Calculated properties

Q: What does r2SCAN meta-GGA give for Ca5MgAg4 (space group P4/mmm)?
A: The formation energy from the elements is -0.23 eV per atom.

Task: estimate the r²SCAN+U+rVV10 result for Rb4LiMn3Br12 (space group Im-3m, cubic).
Answer: formation energy from the elements -1.55 eV per atom

Task: estimate the r2SCAN meta-GGA result for Ti2Mo (space group C2/m).
Answer: formation energy from the elements -0.09 eV per atom

Q: What does r²SCAN+rVV10 give for La8P3Te4S (space group R-3m, rhombohedral)?
A: The formation energy from the elements is -1.98 eV per atom.

Task: estimate the r2SCAN meta-GGA result for Cs3CmSb2O6 (space group P-3m1, trigonal).
Answer: formation energy from the elements -2.07 eV per atom

Task: estimate the r2SCAN meta-GGA result for U2RhSi3 (space group P6/mmm, hexagonal).
Answer: formation energy from the elements -0.69 eV per atom

Q: What does r²SCAN+rVV10 give for Rb3NpS4 (space group P2/c, monoclinic)?
A: The formation energy from the elements is -1.53 eV per atom.

Task: estimate the r²SCAN+rVV10 result for ZrNbSe4 (space group P2/m).
Answer: formation energy from the elements -1.23 eV per atom

Q: What does r²SCAN+U give for MgCo2Mn2O8 (space group Imm2, orthorhombic)?
A: The formation energy from the elements is -1.79 eV per atom.

Task: estimate the r²SCAN+rVV10 result for K3TlU2Te6 (space group C2/m).
Answer: formation energy from the elements -1.07 eV per atom

Task: estimate the r2SCAN meta-GGA result for La2Pt12Ga7 (space group P-6, hexagonal).
Answer: formation energy from the elements -0.83 eV per atom

Task: estimate the r2SCAN meta-GGA result for Sr3Pd2In9 (space group Immm).
Answer: formation energy from the elements -0.55 eV per atom